First-principles data

Crystal, Case, Method, Remark, Outward kinetic energy left to the H2O once it has escaped (estimated after a recoil of 0.909 eV) [eV], Outward kinetic energy left to the H2O once it has escaped (estimated after a recoil of 1.515 eV) [eV]
α-cristobalite SiO2(101) with 4.9 single silanols per nm² after addition of 1.2 HF per nm², "recoil ejection of H2O from the surface, kick along the outward normal to the group H2O as a whole, which has no covalent bonds to the surface and whose H lies 0.12 Å below the highest atom, 1.63 nm² cell at 0 K", r2SCAN molecular dynamics, not checked against measurements, 0.08, 0.67